Simulation summary

Calculations on a bilayer of ZrSSe (S-Zr-Se from the bottom) on GaSe in AbbA AcB stacking (sites lettered from the bottom, anions in capitals, strained to a common lattice) with optB86b-vdW (remark: not checked against measurements; sensitive to the choice of valence shells) yield an energy with respect to the AbbA BaC stacking configuration of 59.39 meV per unit cell and a vdW gap d_vdW (atomic plane to atomic plane) of 3.628 Å.